Calculated properties

binary-encounter-Bethe (BEB) theory on Hartree-Fock orbitals with an ωB97M-V threshold run on gaseous AlCl3, name: aluminium trichloride (remark: not checked against measurements) finished: rate coefficient for ionization by electron impact (Maxwell–Boltzmann distribution, k_BT_e = 2 eV) = 1.3e-16 m³/s, rate coefficient for ionization by electron impact (Maxwell–Boltzmann distribution, k_BT_e = 3 eV) = 1.5e-15 m³/s, rate coefficient for ionization by electron impact (Maxwell–Boltzmann distribution, k_BT_e = 5 eV) = 1.3e-14 m³/s, rate coefficient for ionization by electron impact (Maxwell–Boltzmann distribution, k_BT_e = 10 eV) = 7.5e-14 m³/s
binary-encounter-Bethe (BEB) theory on Hartree-Fock orbitals with an ωB97M-V threshold run on gaseous Fe(CO)3(SMe2), name: tricarbonyl(dimethyl sulfide)iron (remark: not checked against measurements; Hartree-Fock's electronic state may differ from DFT's; a ground state's spin is unsure) finished: rate coefficient for ionization by electron impact (Maxwell–Boltzmann distribution, k_BT_e = 2 eV) = 8.3e-16 m³/s, rate coefficient for ionization by electron impact (Maxwell–Boltzmann distribution, k_BT_e = 3 eV) = 4.3e-15 m³/s, rate coefficient for ionization by electron impact (Maxwell–Boltzmann distribution, k_BT_e = 5 eV) = 2.2e-14 m³/s, rate coefficient for ionization by electron impact (Maxwell–Boltzmann distribution, k_BT_e = 10 eV) = 1.1e-13 m³/s
binary-encounter-Bethe (BEB) theory on Hartree-Fock orbitals with an ωB97M-V threshold run on gaseous SiF(NMe2)3, name: tris(dimethylamino)fluorosilane (remark: not checked against measurements) finished: rate coefficient for ionization by electron impact (Maxwell–Boltzmann distribution, k_BT_e = 2 eV) = 9.5e-16 m³/s, rate coefficient for ionization by electron impact (Maxwell–Boltzmann distribution, k_BT_e = 3 eV) = 6e-15 m³/s, rate coefficient for ionization by electron impact (Maxwell–Boltzmann distribution, k_BT_e = 5 eV) = 3.4e-14 m³/s, rate coefficient for ionization by electron impact (Maxwell–Boltzmann distribution, k_BT_e = 10 eV) = 1.7e-13 m³/s
binary-encounter-Bethe (BEB) theory on Hartree-Fock orbitals with an ωB97M-V threshold run on gaseous MgCl(NH2), name: amidochloromagnesium (remark: not checked against measurements) finished: rate coefficient for ionization by electron impact (Maxwell–Boltzmann distribution, k_BT_e = 2 eV) = 2.8e-16 m³/s, rate coefficient for ionization by electron impact (Maxwell–Boltzmann distribution, k_BT_e = 3 eV) = 2.2e-15 m³/s, rate coefficient for ionization by electron impact (Maxwell–Boltzmann distribution, k_BT_e = 5 eV) = 1.4e-14 m³/s, rate coefficient for ionization by electron impact (Maxwell–Boltzmann distribution, k_BT_e = 10 eV) = 6.7e-14 m³/s
binary-encounter-Bethe (BEB) theory on Hartree-Fock orbitals with an ωB97M-V threshold run on gaseous V(OH)4, name: tetrahydroxovanadium (remark: not checked against measurements; its ionization threshold is unsure; Hartree-Fock's electronic state may differ from DFT's) finished: rate coefficient for ionization by electron impact (Maxwell–Boltzmann distribution, k_BT_e = 2 eV) = 1.2e-16 m³/s, rate coefficient for ionization by electron impact (Maxwell–Boltzmann distribution, k_BT_e = 3 eV) = 1e-15 m³/s, rate coefficient for ionization by electron impact (Maxwell–Boltzmann distribution, k_BT_e = 5 eV) = 8.1e-15 m³/s, rate coefficient for ionization by electron impact (Maxwell–Boltzmann distribution, k_BT_e = 10 eV) = 5.1e-14 m³/s
binary-encounter-Bethe (BEB) theory on Hartree-Fock orbitals with an ωB97M-V threshold run on gaseous Mo(NtBu)H, name: (tert-butylimido)hydridomolybdenum (remark: not checked against measurements; Hartree-Fock's electronic state may differ from DFT's) finished: rate coefficient for ionization by electron impact (Maxwell–Boltzmann distribution, k_BT_e = 2 eV) = 7e-16 m³/s, rate coefficient for ionization by electron impact (Maxwell–Boltzmann distribution, k_BT_e = 3 eV) = 4.6e-15 m³/s, rate coefficient for ionization by electron impact (Maxwell–Boltzmann distribution, k_BT_e = 5 eV) = 2.6e-14 m³/s, rate coefficient for ionization by electron impact (Maxwell–Boltzmann distribution, k_BT_e = 10 eV) = 1.3e-13 m³/s
binary-encounter-Bethe (BEB) theory on Hartree-Fock orbitals with an ωB97M-V threshold run on gaseous Bi(OH)3, name: trihydroxobismuth (remark: not checked against measurements) finished: rate coefficient for ionization by electron impact (Maxwell–Boltzmann distribution, k_BT_e = 2 eV) = 1.2e-16 m³/s, rate coefficient for ionization by electron impact (Maxwell–Boltzmann distribution, k_BT_e = 3 eV) = 1.2e-15 m³/s, rate coefficient for ionization by electron impact (Maxwell–Boltzmann distribution, k_BT_e = 5 eV) = 9e-15 m³/s, rate coefficient for ionization by electron impact (Maxwell–Boltzmann distribution, k_BT_e = 10 eV) = 5.3e-14 m³/s
binary-encounter-Bethe (BEB) theory on Hartree-Fock orbitals with an ωB97M-V threshold run on gaseous AlH(OMe), name: hydrido(methoxo)aluminium (remark: not checked against measurements) finished: rate coefficient for ionization by electron impact (Maxwell–Boltzmann distribution, k_BT_e = 2 eV) = 5.3e-16 m³/s, rate coefficient for ionization by electron impact (Maxwell–Boltzmann distribution, k_BT_e = 3 eV) = 2.9e-15 m³/s, rate coefficient for ionization by electron impact (Maxwell–Boltzmann distribution, k_BT_e = 5 eV) = 1.4e-14 m³/s, rate coefficient for ionization by electron impact (Maxwell–Boltzmann distribution, k_BT_e = 10 eV) = 6.2e-14 m³/s
binary-encounter-Bethe (BEB) theory on Hartree-Fock orbitals with an ωB97M-V threshold run on gaseous CF3CHFCHF2, name: 1,1,1,2,3,3-hexafluoropropane (remark: not checked against measurements; its ionization threshold is unsure) finished: rate coefficient for ionization by electron impact (Maxwell–Boltzmann distribution, k_BT_e = 2 eV) = 1.7e-17 m³/s, rate coefficient for ionization by electron impact (Maxwell–Boltzmann distribution, k_BT_e = 3 eV) = 2.8e-16 m³/s, rate coefficient for ionization by electron impact (Maxwell–Boltzmann distribution, k_BT_e = 5 eV) = 3.6e-15 m³/s, rate coefficient for ionization by electron impact (Maxwell–Boltzmann distribution, k_BT_e = 10 eV) = 3.4e-14 m³/s
binary-encounter-Bethe (BEB) theory on Hartree-Fock orbitals with an ωB97M-V threshold run on gaseous PClBr2, name: dibromochlorophosphine (remark: not checked against measurements) finished: rate coefficient for ionization by electron impact (Maxwell–Boltzmann distribution, k_BT_e = 2 eV) = 3.4e-16 m³/s, rate coefficient for ionization by electron impact (Maxwell–Boltzmann distribution, k_BT_e = 3 eV) = 3e-15 m³/s, rate coefficient for ionization by electron impact (Maxwell–Boltzmann distribution, k_BT_e = 5 eV) = 2e-14 m³/s, rate coefficient for ionization by electron impact (Maxwell–Boltzmann distribution, k_BT_e = 10 eV) = 1e-13 m³/s
binary-encounter-Bethe (BEB) theory on Hartree-Fock orbitals with an ωB97M-V threshold run on gaseous Co(NH2)(chd), name: amido(1,3-cyclohexadiene)cobalt (remark: not checked against measurements; its ionization threshold is unsure; Hartree-Fock's electronic state may differ from DFT's; a ground state's spin is unsure) finished: rate coefficient for ionization by electron impact (Maxwell–Boltzmann distribution, k_BT_e = 2 eV) = 9e-16 m³/s, rate coefficient for ionization by electron impact (Maxwell–Boltzmann distribution, k_BT_e = 3 eV) = 5.2e-15 m³/s, rate coefficient for ionization by electron impact (Maxwell–Boltzmann distribution, k_BT_e = 5 eV) = 2.8e-14 m³/s, rate coefficient for ionization by electron impact (Maxwell–Boltzmann distribution, k_BT_e = 10 eV) = 1.3e-13 m³/s
binary-encounter-Bethe (BEB) theory on Hartree-Fock orbitals with an ωB97M-V threshold run on gaseous Si2, name: disilicon (remark: not checked against measurements) finished: rate coefficient for ionization by electron impact (Maxwell–Boltzmann distribution, k_BT_e = 2 eV) = 1.3e-15 m³/s, rate coefficient for ionization by electron impact (Maxwell–Boltzmann distribution, k_BT_e = 3 eV) = 6.8e-15 m³/s, rate coefficient for ionization by electron impact (Maxwell–Boltzmann distribution, k_BT_e = 5 eV) = 2.9e-14 m³/s, rate coefficient for ionization by electron impact (Maxwell–Boltzmann distribution, k_BT_e = 10 eV) = 1e-13 m³/s
binary-encounter-Bethe (BEB) theory on Hartree-Fock orbitals with an ωB97M-V threshold run on gaseous Sb(SiMe3)3, name: tris(trimethylsilyl)antimony (remark: not checked against measurements) finished: rate coefficient for ionization by electron impact (Maxwell–Boltzmann distribution, k_BT_e = 2 eV) = 1.9e-15 m³/s, rate coefficient for ionization by electron impact (Maxwell–Boltzmann distribution, k_BT_e = 3 eV) = 1.2e-14 m³/s, rate coefficient for ionization by electron impact (Maxwell–Boltzmann distribution, k_BT_e = 5 eV) = 6.5e-14 m³/s, rate coefficient for ionization by electron impact (Maxwell–Boltzmann distribution, k_BT_e = 10 eV) = 3.1e-13 m³/s
binary-encounter-Bethe (BEB) theory on Hartree-Fock orbitals with an ωB97M-V threshold run on gaseous TiCp(NMe2)3, name: (cyclopentadienyl)tris(dimethylamido)titanium (remark: not checked against measurements; Hartree-Fock's electronic state may differ from DFT's) finished: rate coefficient for ionization by electron impact (Maxwell–Boltzmann distribution, k_BT_e = 2 eV) = 1.6e-15 m³/s, rate coefficient for ionization by electron impact (Maxwell–Boltzmann distribution, k_BT_e = 3 eV) = 9.6e-15 m³/s, rate coefficient for ionization by electron impact (Maxwell–Boltzmann distribution, k_BT_e = 5 eV) = 5.3e-14 m³/s, rate coefficient for ionization by electron impact (Maxwell–Boltzmann distribution, k_BT_e = 10 eV) = 2.6e-13 m³/s
binary-encounter-Bethe (BEB) theory on Hartree-Fock orbitals with an ωB97M-V threshold run on gaseous GeBr2, name: dibromogermylene (remark: not checked against measurements) finished: rate coefficient for ionization by electron impact (Maxwell–Boltzmann distribution, k_BT_e = 2 eV) = 4e-16 m³/s, rate coefficient for ionization by electron impact (Maxwell–Boltzmann distribution, k_BT_e = 3 eV) = 3.3e-15 m³/s, rate coefficient for ionization by electron impact (Maxwell–Boltzmann distribution, k_BT_e = 5 eV) = 2e-14 m³/s, rate coefficient for ionization by electron impact (Maxwell–Boltzmann distribution, k_BT_e = 10 eV) = 9.6e-14 m³/s
binary-encounter-Bethe (BEB) theory on Hartree-Fock orbitals with an ωB97M-V threshold run on gaseous Ti(NMe2)3, name: tris(dimethylamido)titanium (remark: not checked against measurements; Hartree-Fock's electronic state may differ from DFT's) finished: rate coefficient for ionization by electron impact (Maxwell–Boltzmann distribution, k_BT_e = 2 eV) = 1.4e-15 m³/s, rate coefficient for ionization by electron impact (Maxwell–Boltzmann distribution, k_BT_e = 3 eV) = 7.6e-15 m³/s, rate coefficient for ionization by electron impact (Maxwell–Boltzmann distribution, k_BT_e = 5 eV) = 4e-14 m³/s, rate coefficient for ionization by electron impact (Maxwell–Boltzmann distribution, k_BT_e = 10 eV) = 1.9e-13 m³/s
binary-encounter-Bethe (BEB) theory on Hartree-Fock orbitals with an ωB97M-V threshold run on gaseous InMe2(O2CH), name: (formato)dimethylindium (remark: not checked against measurements) finished: rate coefficient for ionization by electron impact (Maxwell–Boltzmann distribution, k_BT_e = 2 eV) = 2.2e-16 m³/s, rate coefficient for ionization by electron impact (Maxwell–Boltzmann distribution, k_BT_e = 3 eV) = 2e-15 m³/s, rate coefficient for ionization by electron impact (Maxwell–Boltzmann distribution, k_BT_e = 5 eV) = 1.4e-14 m³/s, rate coefficient for ionization by electron impact (Maxwell–Boltzmann distribution, k_BT_e = 10 eV) = 8.3e-14 m³/s
binary-encounter-Bethe (BEB) theory on Hartree-Fock orbitals with an ωB97M-V threshold run on gaseous In(iPr-fmd)2, name: bis(N,N'-diisopropylformamidinato)indium (remark: not checked against measurements) finished: rate coefficient for ionization by electron impact (Maxwell–Boltzmann distribution, k_BT_e = 2 eV) = 1.7e-15 m³/s, rate coefficient for ionization by electron impact (Maxwell–Boltzmann distribution, k_BT_e = 3 eV) = 1e-14 m³/s, rate coefficient for ionization by electron impact (Maxwell–Boltzmann distribution, k_BT_e = 5 eV) = 6.1e-14 m³/s, rate coefficient for ionization by electron impact (Maxwell–Boltzmann distribution, k_BT_e = 10 eV) = 3.1e-13 m³/s
binary-encounter-Bethe (BEB) theory on Hartree-Fock orbitals with an ωB97M-V threshold run on gaseous Hf(NMe2)3(OH), name: tris(dimethylamido)(hydroxo)hafnium (remark: not checked against measurements; Hartree-Fock's electronic state may differ from DFT's) finished: rate coefficient for ionization by electron impact (Maxwell–Boltzmann distribution, k_BT_e = 2 eV) = 9.6e-16 m³/s, rate coefficient for ionization by electron impact (Maxwell–Boltzmann distribution, k_BT_e = 3 eV) = 6.4e-15 m³/s, rate coefficient for ionization by electron impact (Maxwell–Boltzmann distribution, k_BT_e = 5 eV) = 3.8e-14 m³/s, rate coefficient for ionization by electron impact (Maxwell–Boltzmann distribution, k_BT_e = 10 eV) = 1.9e-13 m³/s
binary-encounter-Bethe (BEB) theory on Hartree-Fock orbitals with an ωB97M-V threshold run on gaseous BMe2(NH2), name: aminodimethylborane (remark: not checked against measurements) finished: rate coefficient for ionization by electron impact (Maxwell–Boltzmann distribution, k_BT_e = 2 eV) = 1.5e-16 m³/s, rate coefficient for ionization by electron impact (Maxwell–Boltzmann distribution, k_BT_e = 3 eV) = 1.5e-15 m³/s, rate coefficient for ionization by electron impact (Maxwell–Boltzmann distribution, k_BT_e = 5 eV) = 1.1e-14 m³/s, rate coefficient for ionization by electron impact (Maxwell–Boltzmann distribution, k_BT_e = 10 eV) = 6.5e-14 m³/s
binary-encounter-Bethe (BEB) theory on Hartree-Fock orbitals with an ωB97M-V threshold run on gaseous CF3CN, name: trifluoroacetonitrile (remark: not checked against measurements) finished: rate coefficient for ionization by electron impact (Maxwell–Boltzmann distribution, k_BT_e = 2 eV) = 1.8e-17 m³/s, rate coefficient for ionization by electron impact (Maxwell–Boltzmann distribution, k_BT_e = 3 eV) = 2.8e-16 m³/s, rate coefficient for ionization by electron impact (Maxwell–Boltzmann distribution, k_BT_e = 5 eV) = 3.2e-15 m³/s, rate coefficient for ionization by electron impact (Maxwell–Boltzmann distribution, k_BT_e = 10 eV) = 2.6e-14 m³/s
binary-encounter-Bethe (BEB) theory on Hartree-Fock orbitals with an ωB97M-V threshold run on gaseous BMe3(PH3), name: trimethyl(phosphine)boron (remark: not checked against measurements) finished: rate coefficient for ionization by electron impact (Maxwell–Boltzmann distribution, k_BT_e = 2 eV) = 3.3e-16 m³/s, rate coefficient for ionization by electron impact (Maxwell–Boltzmann distribution, k_BT_e = 3 eV) = 2.9e-15 m³/s, rate coefficient for ionization by electron impact (Maxwell–Boltzmann distribution, k_BT_e = 5 eV) = 2e-14 m³/s, rate coefficient for ionization by electron impact (Maxwell–Boltzmann distribution, k_BT_e = 10 eV) = 1.1e-13 m³/s
binary-encounter-Bethe (BEB) theory on Hartree-Fock orbitals with an ωB97M-V threshold run on gaseous TiH, name: titanium monohydride (remark: not checked against measurements; Hartree-Fock's electronic state may differ from DFT's) finished: rate coefficient for ionization by electron impact (Maxwell–Boltzmann distribution, k_BT_e = 2 eV) = 1.3e-15 m³/s, rate coefficient for ionization by electron impact (Maxwell–Boltzmann distribution, k_BT_e = 3 eV) = 5.5e-15 m³/s, rate coefficient for ionization by electron impact (Maxwell–Boltzmann distribution, k_BT_e = 5 eV) = 2e-14 m³/s, rate coefficient for ionization by electron impact (Maxwell–Boltzmann distribution, k_BT_e = 10 eV) = 6.5e-14 m³/s
binary-encounter-Bethe (BEB) theory on Hartree-Fock orbitals with an ωB97M-V threshold run on gaseous WMe4, name: tetramethyltungsten (remark: not checked against measurements; Hartree-Fock's electronic state may differ from DFT's) finished: rate coefficient for ionization by electron impact (Maxwell–Boltzmann distribution, k_BT_e = 2 eV) = 9.9e-16 m³/s, rate coefficient for ionization by electron impact (Maxwell–Boltzmann distribution, k_BT_e = 3 eV) = 5.5e-15 m³/s, rate coefficient for ionization by electron impact (Maxwell–Boltzmann distribution, k_BT_e = 5 eV) = 2.9e-14 m³/s, rate coefficient for ionization by electron impact (Maxwell–Boltzmann distribution, k_BT_e = 10 eV) = 1.4e-13 m³/s
binary-encounter-Bethe (BEB) theory on Hartree-Fock orbitals with an ωB97M-V threshold run on gaseous CoF(CO)2, name: dicarbonylfluorocobalt (remark: not checked against measurements; Hartree-Fock's electronic state may differ from DFT's) finished: rate coefficient for ionization by electron impact (Maxwell–Boltzmann distribution, k_BT_e = 2 eV) = 9.1e-17 m³/s, rate coefficient for ionization by electron impact (Maxwell–Boltzmann distribution, k_BT_e = 3 eV) = 7.4e-16 m³/s, rate coefficient for ionization by electron impact (Maxwell–Boltzmann distribution, k_BT_e = 5 eV) = 5.6e-15 m³/s, rate coefficient for ionization by electron impact (Maxwell–Boltzmann distribution, k_BT_e = 10 eV) = 3.8e-14 m³/s
binary-encounter-Bethe (BEB) theory on Hartree-Fock orbitals with an ωB97M-V threshold run on gaseous MoCl5, name: molybdenum pentachloride (remark: not checked against measurements; its ionization threshold is unsure; Hartree-Fock's electronic state may differ from DFT's) finished: rate coefficient for ionization by electron impact (Maxwell–Boltzmann distribution, k_BT_e = 2 eV) = 2.6e-16 m³/s, rate coefficient for ionization by electron impact (Maxwell–Boltzmann distribution, k_BT_e = 3 eV) = 2.7e-15 m³/s, rate coefficient for ionization by electron impact (Maxwell–Boltzmann distribution, k_BT_e = 5 eV) = 2.1e-14 m³/s, rate coefficient for ionization by electron impact (Maxwell–Boltzmann distribution, k_BT_e = 10 eV) = 1.2e-13 m³/s
binary-encounter-Bethe (BEB) theory on Hartree-Fock orbitals with an ωB97M-V threshold run on gaseous Hf(SiMe3)Cl3, name: trichloro(trimethylsilyl)hafnium (remark: not checked against measurements; Hartree-Fock's electronic state may differ from DFT's) finished: rate coefficient for ionization by electron impact (Maxwell–Boltzmann distribution, k_BT_e = 2 eV) = 5.6e-16 m³/s, rate coefficient for ionization by electron impact (Maxwell–Boltzmann distribution, k_BT_e = 3 eV) = 4.6e-15 m³/s, rate coefficient for ionization by electron impact (Maxwell–Boltzmann distribution, k_BT_e = 5 eV) = 3.1e-14 m³/s, rate coefficient for ionization by electron impact (Maxwell–Boltzmann distribution, k_BT_e = 10 eV) = 1.7e-13 m³/s
binary-encounter-Bethe (BEB) theory on Hartree-Fock orbitals with an ωB97M-V threshold run on gaseous Se(OH)2, name: dihydroxoselenium (remark: not checked against measurements) finished: rate coefficient for ionization by electron impact (Maxwell–Boltzmann distribution, k_BT_e = 2 eV) = 2.5e-16 m³/s, rate coefficient for ionization by electron impact (Maxwell–Boltzmann distribution, k_BT_e = 3 eV) = 1.7e-15 m³/s, rate coefficient for ionization by electron impact (Maxwell–Boltzmann distribution, k_BT_e = 5 eV) = 1e-14 m³/s, rate coefficient for ionization by electron impact (Maxwell–Boltzmann distribution, k_BT_e = 10 eV) = 4.9e-14 m³/s
binary-encounter-Bethe (BEB) theory on Hartree-Fock orbitals with an ωB97M-V threshold run on gaseous SiMe3(OMe), name: methoxytrimethylsilane (remark: not checked against measurements) finished: rate coefficient for ionization by electron impact (Maxwell–Boltzmann distribution, k_BT_e = 2 eV) = 2.3e-16 m³/s, rate coefficient for ionization by electron impact (Maxwell–Boltzmann distribution, k_BT_e = 3 eV) = 2.2e-15 m³/s, rate coefficient for ionization by electron impact (Maxwell–Boltzmann distribution, k_BT_e = 5 eV) = 1.7e-14 m³/s, rate coefficient for ionization by electron impact (Maxwell–Boltzmann distribution, k_BT_e = 10 eV) = 9.9e-14 m³/s
binary-encounter-Bethe (BEB) theory on Hartree-Fock orbitals with an ωB97M-V threshold run on gaseous SnH2I, name: dihydridoiodotin (remark: not checked against measurements) finished: rate coefficient for ionization by electron impact (Maxwell–Boltzmann distribution, k_BT_e = 2 eV) = 6.7e-16 m³/s, rate coefficient for ionization by electron impact (Maxwell–Boltzmann distribution, k_BT_e = 3 eV) = 4.4e-15 m³/s, rate coefficient for ionization by electron impact (Maxwell–Boltzmann distribution, k_BT_e = 5 eV) = 2.4e-14 m³/s, rate coefficient for ionization by electron impact (Maxwell–Boltzmann distribution, k_BT_e = 10 eV) = 9.8e-14 m³/s
binary-encounter-Bethe (BEB) theory on Hartree-Fock orbitals with an ωB97M-V threshold run on gaseous BCl2(StBu), name: (tert-butanethiolato)dichloroborane (remark: not checked against measurements) finished: rate coefficient for ionization by electron impact (Maxwell–Boltzmann distribution, k_BT_e = 2 eV) = 3.8e-16 m³/s, rate coefficient for ionization by electron impact (Maxwell–Boltzmann distribution, k_BT_e = 3 eV) = 3.4e-15 m³/s, rate coefficient for ionization by electron impact (Maxwell–Boltzmann distribution, k_BT_e = 5 eV) = 2.5e-14 m³/s, rate coefficient for ionization by electron impact (Maxwell–Boltzmann distribution, k_BT_e = 10 eV) = 1.4e-13 m³/s
binary-encounter-Bethe (BEB) theory on Hartree-Fock orbitals with an ωB97M-V threshold run on gaseous GeCl2(OiPr), name: dichloro(isopropoxo)germanium (remark: not checked against measurements) finished: rate coefficient for ionization by electron impact (Maxwell–Boltzmann distribution, k_BT_e = 2 eV) = 2.8e-16 m³/s, rate coefficient for ionization by electron impact (Maxwell–Boltzmann distribution, k_BT_e = 3 eV) = 2.6e-15 m³/s, rate coefficient for ionization by electron impact (Maxwell–Boltzmann distribution, k_BT_e = 5 eV) = 1.9e-14 m³/s, rate coefficient for ionization by electron impact (Maxwell–Boltzmann distribution, k_BT_e = 10 eV) = 1.1e-13 m³/s